Calculated properties

low-density non-crystalline InGaZnO₄ (mass density 4.75 g/cm³), O atom (bonded to 2 In and 1 Zn; 2.90 Å from the defect) at an O vacancy holding one H (charge +1; as H on metal; the missing O was bonded to 2 In, 1 Ga and 1 Zn; nearest metals Zn at 2.1 Å, Ga at 2.2 Å, In at 2.6 Å, In at 2.7 Å and Ga at 3.3 Å) by HSE06 on r2SCAN geometries (remark: such values missed their lab check; a learned potential made the glass; the sign means little, as η is near 1) → ¹⁷O quadrupolar coupling constant C_Q -5.49 MHz